DFT results

An O atom (neighbours Zn at 2.00 Å (which has 4 O), Zn at 2.01 Å (4 O), Zn at 2.03 Å (4 O), Zn at 2.07 Å (4 O)) in non-crystalline Ga-Zn oxide of metal composition Ga:Zn = 1:5 (defect-free quenched configuration #1, spectral broadening 1 eV, measured ZnO peak used as the energy calibration standard) was studied in r2SCAN with a full core hole (remark: such values missed their lab check; a learned potential made the glass), where its E_onset (O K-edge, σ = 0.25 Mb) equals 531.63 eV, its O K-edge absorption centroid position in the 528–548 eV window equals 538.48 eV, its O K-edge NEXAFS peak position (1st of 2) equals 534.2 eV and its energy of the 2nd of 2 maxima in the oxygen K-edge X-ray absorption spectrum equals 537.4 eV.
Within r2SCAN with half a core hole, an O atom (of a hydroxyl; neighbours Ga at 1.88 Å (which has 4 O), Zn at 2.17 Å (4 O); H at 0.972 Å; 0.97 Å from the defect) at interstitial H (charge +1; as a hydroxyl; nearest metals Ga at 2.4 Å, Zn at 2.7 Å, Zn at 2.9 Å, Zn at 2.9 Å and Ga at 3.1 Å) in InGaZnO4 in a low-density amorphous state at 5.24 g/cm³ (broadening of 1 eV, energy axis shifted so the ZnO peak matches experiment) (remark: such values missed their lab check; a learned potential made the glass) is found to have an E_onset (O K-edge, σ = 0.25 Mb) of 533.99 eV, an O K-edge absorption centroid position in the 528–548 eV window of 539.99 eV and an E_peak of the O K-edge absorption (single peak) of 537.5 eV.
Within r2SCAN with a full core hole, an O atom (neighbours Ga at 1.88 Å (which has 5 O), Ga at 2.04 Å (5 O), In at 2.15 Å (6 O); 2.49 Å from the defect) at an O vacancy (charge 0; the missing O was bonded to 1 In and 2 Ga; nearest metals Ga at 2.0 Å, In at 2.1 Å, Ga at 2.3 Å, In at 2.4 Å and In at 3.2 Å) in non-crystalline In-Ga oxide of metal composition In:Ga = 2:1 (broadening of 1 eV, energy axis shifted so the ZnO peak matches experiment) (remark: such values missed their lab check; a learned potential made the glass) is found to have an E_onset (O K-edge, σ = 0.25 Mb) of 531.64 eV, an O K-edge absorption centroid position in the 528–548 eV window of 538.72 eV, an O K-edge NEXAFS peak position (1st of 3) of 533.4 eV, an energy of the 2nd of 3 maxima in the oxygen K-edge X-ray absorption spectrum of 539.0 eV and an energy position of peak 3 of 3 in the O K-edge absorption spectrum of 540.8 eV.
Within LAK with a full core hole on r2SCAN geometries, an O atom (neighbours Zn at 1.97 Å (which has 5 O), Zn at 2.02 Å (4 O), Zn at 2.05 Å (4 O), Zn at 2.15 Å (5 O)) in non-crystalline In-Zn oxide of metal composition In:Zn = 1:5 (defect-free quenched configuration #3, spectral broadening 1 eV, measured ZnO peak used as the energy calibration standard) (remark: such values missed their lab check; a learned potential made the glass) is found to have an E_onset (O K-edge, σ = 0.25 Mb) of 531.36 eV, an O K-edge absorption centroid position in the 528–548 eV window of 538.63 eV, an O K-edge NEXAFS peak position (1st of 3) of 533.0 eV, an energy of the 2nd of 3 maxima in the oxygen K-edge X-ray absorption spectrum of 536.8 eV and an energy position of peak 3 of 3 in the O K-edge absorption spectrum of 541.4 eV.
Within r2SCAN with half a core hole, an O atom (neighbours Zn at 2.04 Å (which has 4 O), In at 2.11 Å (5 O), In at 2.19 Å (5 O), In at 2.33 Å (6 O)) in amorphous In-Zn oxide (In:Zn = 1:2) (defect-free, quenched sample 2, 1 eV broadening, energy scale calibrated to ZnO's measured peak) (remark: such values missed their lab check; a learned potential made the glass) is found to have an E_onset (O K-edge, σ = 0.25 Mb) of 531.38 eV, an O K-edge absorption centroid position in the 528–548 eV window of 538.26 eV, an O K-edge NEXAFS peak position (1st of 2) of 533.7 eV and an energy of the 2nd of 2 maxima in the oxygen K-edge X-ray absorption spectrum of 537.7 eV.
Within r2SCAN with a full core hole, an O atom (neighbours Ga at 1.87 Å (which has 4 O), Zn at 2.07 Å (5 O), In at 2.12 Å (6 O), In at 2.30 Å (6 O)) in a-InGaZnO (In:Ga:Zn = 4:2:3) (defect-free quenched configuration #6, spectral broadening 1 eV, measured ZnO peak used as the energy calibration standard) (remark: such values missed their lab check; a learned potential made the glass) is found to have an E_onset (O K-edge, σ = 0.25 Mb) of 532.33 eV, an O K-edge absorption centroid position in the 528–548 eV window of 538.50 eV, an O K-edge NEXAFS peak position (1st of 4) of 534.3 eV, an energy of the 2nd of 4 maxima in the oxygen K-edge X-ray absorption spectrum of 536.1 eV, an energy position of peak 3 of 4 in the O K-edge absorption spectrum of 538.0 eV and an oxygen K-edge absorption peak energy (4th of 4 peaks) of 545.3 eV.
An O atom (neighbours Ga at 1.85 Å (which has 4 O), Zn at 1.99 Å (4 O), In at 2.12 Å (6 O), In at 2.33 Å (5 O)) in amorphous In-Ga-Zn oxide (In:Ga:Zn = 2:1:1) (defect-free, quenched sample 5, 1 eV broadening, energy scale calibrated to ZnO's measured peak) was studied in LAK with a full core hole on r2SCAN geometries (remark: such values missed their lab check; a learned potential made the glass), where its E_onset (O K-edge, σ = 0.25 Mb) equals 532.56 eV, its O K-edge absorption centroid position in the 528–548 eV window equals 538.67 eV, its O K-edge NEXAFS peak position (1st of 2) equals 534.3 eV and its energy of the 2nd of 2 maxima in the oxygen K-edge X-ray absorption spectrum equals 538.2 eV.
Within r2SCAN with half a core hole, an O atom (neighbours Zn at 1.94 Å (which has 4 O), In at 2.17 Å (5 O), In at 2.28 Å (5 O), In at 2.33 Å (5 O)) in non-crystalline In-Zn oxide of metal composition In:Zn = 2:1 (defect-free quenched configuration #3, spectral broadening 1 eV, measured ZnO peak used as the energy calibration standard) (remark: such values missed their lab check; a learned potential made the glass) is found to have an E_onset (O K-edge, σ = 0.25 Mb) of 531.16 eV, an O K-edge absorption centroid position in the 528–548 eV window of 538.55 eV, an O K-edge NEXAFS peak position (1st of 4) of 533.7 eV, an energy of the 2nd of 4 maxima in the oxygen K-edge X-ray absorption spectrum of 537.1 eV, an energy position of peak 3 of 4 in the O K-edge absorption spectrum of 539.4 eV and an oxygen K-edge absorption peak energy (4th of 4 peaks) of 542.4 eV.
An O atom (of a hydroxyl; neighbours Ga at 1.87 Å (which has 5 O), Ga at 1.98 Å (5 O); H at 0.964 Å; 0.96 Å from the defect) at interstitial H (charge +1; as a hydroxyl; nearest metals Ga at 2.5 Å, Ga at 2.5 Å, Ga at 2.8 Å, Ga at 2.8 Å and In at 3.0 Å) in a-InGaZnO (In:Ga:Zn = 1:4:1) (broadening of 1 eV, energy axis shifted so the ZnO peak matches experiment) was studied in r2SCAN with half a core hole (remark: such values missed their lab check; a learned potential made the glass), where its E_onset (O K-edge, σ = 0.25 Mb) equals 534.59 eV, its O K-edge absorption centroid position in the 528–548 eV window equals 540.19 eV, its O K-edge NEXAFS peak position (1st of 2) equals 537.9 eV and its energy of the 2nd of 2 maxima in the oxygen K-edge X-ray absorption spectrum equals 542.0 eV.
An O atom (neighbours Ga at 1.84 Å (which has 4 O), Ga at 1.86 Å (4 O), Ga at 2.00 Å (5 O)) in non-crystalline In-Ga oxide of metal composition In:Ga = 1:2 (defect-free quenched configuration #5, spectral broadening 1 eV, measured ZnO peak used as the energy calibration standard) was studied in r2SCAN with a full core hole (remark: such values missed their lab check; a learned potential made the glass), where its E_onset (O K-edge, σ = 0.25 Mb) equals 532.23 eV, its O K-edge absorption centroid position in the 528–548 eV window equals 539.23 eV, its O K-edge NEXAFS peak position (1st of 4) equals 533.9 eV, its energy of the 2nd of 4 maxima in the oxygen K-edge X-ray absorption spectrum equals 535.6 eV, its energy position of peak 3 of 4 in the O K-edge absorption spectrum equals 540.5 eV and its oxygen K-edge absorption peak energy (4th of 4 peaks) equals 546.8 eV.
Within r2SCAN with a full core hole, an O atom (neighbours Zn at 1.94 Å (which has 5 O), Zn at 2.01 Å (4 O), In at 2.21 Å (6 O), In at 2.21 Å (5 O); 3.73 Å from the defect) at an O vacancy (charge 0; the missing O was bonded to 1 Ga and 3 Zn; nearest metals Ga at 1.6 Å, Zn at 1.7 Å, Zn at 1.9 Å, Zn at 2.4 Å and Zn at 3.4 Å) in a-InGaZnO (In:Ga:Zn = 2:1:3) (broadening of 1 eV, energy axis shifted so the ZnO peak matches experiment) (remark: such values missed their lab check; a learned potential made the glass) is found to have an E_onset (O K-edge, σ = 0.25 Mb) of 531.68 eV, an O K-edge absorption centroid position in the 528–548 eV window of 538.32 eV, an O K-edge NEXAFS peak position (1st of 3) of 533.5 eV, an energy of the 2nd of 3 maxima in the oxygen K-edge X-ray absorption spectrum of 537.9 eV and an energy position of peak 3 of 3 in the O K-edge absorption spectrum of 544.6 eV.
Within r2SCAN with half a core hole, an O atom (of a hydroxyl; neighbours In at 2.15 Å (which has 5 O), In at 2.23 Å (5 O), In at 2.44 Å (6 O); H at 0.983 Å; 0.98 Å from the defect) at interstitial H (charge +1; as a hydroxyl; nearest metals In at 2.6 Å, In at 2.8 Å, In at 2.9 Å, In at 2.9 Å and In at 3.1 Å) in amorphous In-Zn oxide (In:Zn = 5:1) (1 eV broadening, energy scale calibrated to ZnO's measured peak) (remark: such values missed their lab check; a learned potential made the glass) is found to have an E_onset (O K-edge, σ = 0.25 Mb) of 533.15 eV, an O K-edge absorption centroid position in the 528–548 eV window of 539.88 eV, an O K-edge NEXAFS peak position (1st of 3) of 535.3 eV, an energy of the 2nd of 3 maxima in the oxygen K-edge X-ray absorption spectrum of 539.9 eV and an energy position of peak 3 of 3 in the O K-edge absorption spectrum of 545.7 eV.